First-principles data

Sb₄SSeTe₄ (space group C2/m, monoclinic) by PET-OMat-S+D3(BJ) (machine-learned potential) → volume 29 Å³ per atom
LuYSi₂O₇ (space group C2, monoclinic) by PBE → mean electron mass 0.49 electron masses
Sn₂STe (010) surface (space group Cm, monoclinic), 8.5 Å film by LDA → electron affinity 4.0 eV
FeAl, (110) film, about 8 Å thick, with Co for the outermost Al by r2SCAN → theoretical band gap 0.0 eV
orthorhombic NiGe (001) surface (space group Pnma, orthorhombic), 11.5 Å film by RPBE → density of states within about 0.2 eV of the Fermi level 0.504 states/eV per atom
WMo2ReS8 (space group Pmm2) by GFN1-xTB (tight binding) (remark: doubtful: it relaxed to a cell whose proportions differ from the given one's by over 8%) → density of states within about 0.4 eV of the Fermi level 0.217 states/eV per atom
TiSiC2 (space group P3m1), (11-20) surface, 8.1 Å film by PBE → ionization potential 4.3 eV
Mo4S3Te5 (space group Pm) by rev-vdW-DF2 → lattice constant a 5.854 Å, lattice constant b 3.394 Å, lattice constant c 13.75 Å, density 6.800 g/cm³, mean distance to the nearest neighbour 2.542 Å, β of the conventional cell 92.25 °